First-principles data

Calculations on a-Sn–Zn–In–O (15.1 at.% Sn, 13.5 at.% Zn, 11.1 at.% In and 60.3 at.% O) with r²SCAN with HSE06's shift (remark: a learned potential made the glass) yield a n(633 nm) of 2.094.

Calculations on a-Sn–Ga–In–O (17.9 at.% Sn, 14.6 at.% Ga, 4 at.% In and 63.6 at.% O) with r²SCAN with HSE06's shift (remark: a learned potential made the glass) yield a n(633 nm) of 2.018.

Calculations on a-In–Ge–Ga–O (25.4 at.% In, 7.3 at.% Ge, 5.8 at.% Ga and 61.5 at.% O) with r²SCAN with HSE06's shift (remark: a learned potential made the glass) yield a n(633 nm) of 2.033.

With r²SCAN with HSE06's shift, we obtain for a-Sn–In–Ga–O (27.6 at.% Sn, 5.2 at.% In, 1.7 at.% Ga and 65.5 at.% O) (remark: a learned potential made the glass) a n(633 nm) of 2.094.

With r²SCAN with HSE06's shift, we obtain for amorphous Si90La10 oxide (remark: a learned potential made the glass) a n(633 nm) of 1.530.

Calculations on amorphous Si75H25 at 1.991 g/cm³ with r²SCAN with HSE06's shift (remark: a learned potential made the glass; this method failed a lab check: refractive index) yield a n(633 nm) of 3.591.

Calculations on a-In–Ga–Zn–O (18.2 at.% In, 16.5 at.% Ga, 6.6 at.% Zn and 58.7 at.% O) with r²SCAN with HSE06's shift (remark: a learned potential made the glass) yield a n(633 nm) of 2.026.

Calculations on amorphous Zn75Hf25 oxide with r²SCAN with HSE06's shift (remark: a learned potential made the glass) yield a n(633 nm) of 2.024.

With r²SCAN with HSE06's shift, we obtain for amorphous Si38H32N30 at 1.903 g/cm³ (remark: a learned potential made the glass; this method failed a lab check: refractive index) a n(633 nm) of 1.975.

With r²SCAN with HSE06's shift, we obtain for a-Sn–In–Zn–O (19.6 at.% Sn, 12.9 at.% In, 4.4 at.% Zn and 63 at.% O) (remark: a learned potential made the glass) a n(633 nm) of 2.111.

Calculations on amorphous In91Hf9 oxide with r²SCAN with HSE06's shift (remark: a learned potential made the glass) yield a n(633 nm) of 2.135.

With r²SCAN with HSE06's shift, we obtain for a-In–Sn–Si–O (19.8 at.% In, 14.7 at.% Sn, 2.2 at.% Si and 63.4 at.% O) (remark: a learned potential made the glass) a n(633 nm) of 2.067.

Calculations on a-SiC:H (36 at.% Si, 29 at.% C and 35 at.% H, 2.078 g/cm3) with r²SCAN with HSE06's shift (remark: a learned potential made the glass; this method failed a lab check: refractive index) yield a n(633 nm) of 2.271.

Calculations on a-Zn–Al–In–O (29.4 at.% Zn, 14.2 at.% Al, 2.3 at.% In and 54.1 at.% O) with r²SCAN with HSE06's shift (remark: a learned potential made the glass) yield a n(633 nm) of 1.881.

Calculations on a-In–Sn–Al–Ga–O (25.2 at.% In, 5.8 at.% Sn, 5 at.% Al, 2.7 at.% Ga and 61.2 at.% O) with r²SCAN with HSE06's shift (remark: a learned potential made the glass) yield a n(633 nm) of 2.058.

Calculations on a-Ga–In–Ge–Sn–O (15.5 at.% Ga, 11.7 at.% In, 5.7 at.% Ge, 4.9 at.% Sn and 62.1 at.% O) with r²SCAN with HSE06's shift (remark: a learned potential made the glass) yield a n(633 nm) of 1.972.

With r²SCAN with HSE06's shift, we obtain for a-In–Ge–O (35.8 at.% In, 3.5 at.% Ge and 60.7 at.% O) (remark: a learned potential made the glass) a n(633 nm) of 2.124.

With r²SCAN with HSE06's shift, we obtain for a-Si–La–Zn–O (20.6 at.% Si, 11.8 at.% La, 4.4 at.% Zn and 63.2 at.% O) (remark: a learned potential made the glass) a n(633 nm) of 1.739.

With r²SCAN with HSE06's shift, we obtain for a-Sn–In–O (20.1 at.% Sn, 15.8 at.% In and 64 at.% O) (remark: a learned potential made the glass) a n(633 nm) of 2.094.

Calculations on a-In–Sn–Ga–O (23.7 at.% In, 11.7 at.% Sn, 2.3 at.% Ga and 62.3 at.% O) with r²SCAN with HSE06's shift (remark: a learned potential made the glass) yield a n(633 nm) of 2.116.

Calculations on a-Al–La–Y–O–N (38.1 at.% Al, 2.6 at.% La, 2.6 at.% Y, 40.3 at.% O and 16.4 at.% N) with r²SCAN with HSE06's shift (remark: a learned potential made the glass) yield a n(633 nm) of 1.848.

With r²SCAN with HSE06's shift, we obtain for amorphous In55Ga30Si15 oxide (remark: a learned potential made the glass) a n(633 nm) of 1.928.

Calculations on amorphous Al34Sn32In20Ga14 oxide with r²SCAN with HSE06's shift (remark: a learned potential made the glass) yield a n(633 nm) of 1.914.

With r²SCAN with HSE06's shift, we obtain for a-In–Sn–Zn–O (31.4 at.% In, 5.9 at.% Sn, 2 at.% Zn and 60.8 at.% O) (remark: a learned potential made the glass) a n(633 nm) of 2.155.

With r²SCAN with HSE06's shift, we obtain for amorphous Sn37Zn33Ga30 oxide (remark: a learned potential made the glass) a n(633 nm) of 2.018.

With r²SCAN with HSE06's shift, we obtain for a-In–Sn–Zn–Ge–O (13.4 at.% In, 11.1 at.% Sn, 8 at.% Zn, 5.7 at.% Ge and 61.8 at.% O) (remark: a learned potential made the glass) a n(633 nm) of 2.062.

With r²SCAN with HSE06's shift, we obtain for amorphous Sn45Al26In18Ga11 oxide (remark: a learned potential made the glass) a n(633 nm) of 1.963.

Calculations on a-Zn–Sn–Zr–In–O (16.4 at.% Zn, 12.1 at.% Sn, 8.6 at.% Zr, 2 at.% In and 60.9 at.% O) with r²SCAN with HSE06's shift (remark: a learned potential made the glass) yield a n(633 nm) of 2.081.

Calculations on a-SiCN:H (20 at.% Si, 26 at.% C, 14 at.% N and 40 at.% H, 2.172 g/cm3) with r²SCAN with HSE06's shift (remark: a learned potential made the glass; this method failed a lab check: refractive index) yield a n(633 nm) of 2.061.

With r²SCAN with HSE06's shift, we obtain for a-Zn–W–In–O (34.6 at.% Zn, 6.1 at.% W, 2.6 at.% In and 56.7 at.% O) (remark: a learned potential made the glass) a n(633 nm) of 2.063.

With r²SCAN with HSE06's shift, we obtain for a-SiCN:H (58 at.% Si, 14 at.% C, 13 at.% N and 15 at.% H, 2.523 g/cm3) (remark: a learned potential made the glass; this method failed a lab check: refractive index) a n(633 nm) of 3.238.

With r²SCAN with HSE06's shift, we obtain for amorphous In48Ga28Zn24 oxide (remark: a learned potential made the glass) a n(633 nm) of 2.063.